First-principles data

Formula; Functional; Shear elastic modulus [GPa]; Tensile modulus [GPa]
spinel Al2MgS4; DFT (r2SCAN); 40; 103